First-principles data

Within PBEsol on r²SCAN+rVV10 geometries, a freestanding HfO2 membrane with (101) faces and 8 cation layers, derived from the monoclinic P21/c polymorph (after adsorption of 2 H2O per 41 Å² on each of the two surfaces) (remark: not checked against measurements) is found to have a relative energy (references: bulk monoclinic P21/c and free H2O, 0 K) of 96.6 meV per cation.

Within one-shot HSE06 on r²SCAN+rVV10 orbitals and geometries, a freestanding ZrO2 membrane with (111) faces and 5 cation layers, derived from the monoclinic P21/c polymorph (after adsorption of 6 H2O per 49 Å² on each of the two surfaces) (remark: not checked against measurements) is found to have a relative energy (references: bulk monoclinic P21/c and free H2O, 0 K) of -136.4 meV per cation.

a free-standing (010) film of 6 cation layers cut from polar orthorhombic (Pca21) Hf0.5Zr0.5O2 (polar axis c, Hf and Zr in alternate planes, with 2 H2O taken up on each face per 27 Å² cell) was studied in HSE06 on r²SCAN+rVV10 geometries (remark: not checked against measurements), where its relative energy (references: bulk monoclinic P21/c and free H2O, 0 K) equals 58.7 meV per cation and its parent bulk phase energy with the monoclinic (P21/c) bulk set to zero equals 66.5 meV per cation.